First-principles data

Formula & System & Method & Remark & Electron binding energy of occupied level 16, numbered downward from the highest with degenerate levels taken together [eV] & Electron binding energy of occupied level 17, numbered downward from the highest with degenerate levels taken together [eV] & Electron binding energy of occupied level 18, numbered downward from the highest with degenerate levels taken together [eV] & Electron binding energy of occupied level 19, numbered downward from the highest with degenerate levels taken together [eV] & Electron binding energy of occupied level 20, numbered downward from the highest with degenerate levels taken together [eV] \\
\hline
gaseous Si(nBu)Cl3 & name: butyltrichlorosilane & G0W0@ωB97X-D3(BJ)//ωB97X-D3(BJ) & not checked against measurements & 21.2 & 23.7 & 25.3 & 25.6 & 26.4 \\